DFT results

We ran r²SCAN on Mg₃Zn₃S₂Te₃Se [Cm] (+1% uniaxial strain parallel to [010]) and found that its calculated E_g^dir is 2.083 eV.
We ran r²SCAN on YCd2SbO6 [R3] and found that its average volume per atom is 13.2 A^3/atom.
When LaCoSi [P4/nmm] is calculated with rMS-RPBEl, the density of states within about 0.4 eV of the Fermi energy is 0.602 states/eV per atom, the spin polarization around the Fermi energy is 17.79 % and the maximum spin magnetic moment on a single atom is 0.567 μB.
When NiAg₇ [Fm-3m] is calculated with MS-B86bl, the calculated VBM–CBM gap is 0.00 eV.